| Compound | Space group | Theory | m$_{e}$* [m_e] |
|---|---|---|---|
| cubic CsH$_{6}$KSi | F-43m, #216 | PBEsol+D3(BJ) | 0.45 |